{"compound": "Ag3 Bi2 Pd4", "space_group": "#164", "method": "r2SCAN meta-GGA", "plasma frequency [eV]": 5.27, "rms Fermi velocity [×10⁵ m/s]": 7.73, "resistivity times mean free path [×10⁻¹⁶ Ω m²]": 14.1, "lowest plasma frequency [eV]": 4.23, "highest plasma frequency [eV]": 5.72, "resistivity times mean free path along best axis [×10⁻¹⁶ Ω m²]": 11.9}
{"compound": "Ge1 O6 Sr1 Te1", "space_group": "#149", "method": "r2SCAN meta-GGA", "electrons per atom (filled shells, Ge 4s)": 0.6, "band centre from the valence band top (filled shells, Ge 4s) [eV]": -6.92, "electrons per atom (filled shells, Ge 4p)": 0.9, "band centre from the valence band top (filled shells, Ge 4p) [eV]": -3.88, "electrons per atom (filled shells, Te 5s)": 0.7, "band centre from the valence band top (filled shells, Te 5s) [eV]": -8.96}
{"compound": "C12H19NNiSi", "space_group": "#2", "method": "r2SCAN+rVV10", "gap slope with pressure [meV/GPa]": 55.6, "theoretical gap slope with log volume [eV]": -0.60, "theoretical least direct gap slope with log volume [eV]": -0.46, "hydrostatic bulk modulus [GPa]": 10.8}
{"compound": "In1 Pd2 Sc4 Zn1", "space_group": "#166", "method": "r2SCAN meta-GGA", "energy of formation [eV per atom]": -0.66}